Simulation summary

We ran r2SCAN+SOC on monoclinic RbKSb2S4 [#5] and found that its harmonic average of the effective mass of holes over crystal directions is 1.150 mₑ. When TaSiP [#129] (using the TaSiAs cell parameters) is calculated with r2SCAN meta-GGA, the out-of-plane (c-axis) ρλ product is 38.80 10⁻¹⁶ Ω m². We ran r2SCAN meta-GGA on LaScPt2Zn [I-4m2] (-3% biaxial strain in the (001) plane) and found that its near-Fermi-level density of states (DOS, window half-width ≈ 0.2 eV) is 0.624 states/eV per atom, its strain energy is 15.84 meV per atom and its mean in-plane stress σ<sub>∥</sub> (positive = tensile) is -4.325 GPa. When Cs<sub>3</sub>RbPd<sub>2</sub>Te<sub>3</sub>Se [#1] is calculated with DFT (PBEsol) (remark: doubtful), the orientationally averaged electronic relative permittivity ε<sub>r</sub>,∞ is 7.356 and the zero-frequency electronic refractive index (directional average) is 2.712. When the yttrium gallium silicide Y<sub>4</sub>Ga<sub>3</sub>Si [#8] is calculated with HSE06 hybrid DFT, the computed band-gap energy is 0.00 eV. We ran HSE06 hybrid DFT on double perovskite Ba<sub>2</sub>HoSbO<sub>6</sub> (-1.5% equibiaxial strain in (001)) (remark: not the ground state) and found that its maximum local spin moment is 3.940 μ_B. When HgZn<sub>4</sub>SSe<sub>4</sub> [#160] (+1% equibiaxial strain in (10-10)) is calculated with Stillinger-Weber (force field) (remark: without LO-TO splitting), the highest Γ-point phonon frequency is 428 cm^-1. We ran optB88-vdW on Pt<sub>5</sub>S<sub>3</sub>Se<sub>5</sub>Te<sub>2</sub> [#156] and found that its mean atomic volume is 22.2 Å³/atom.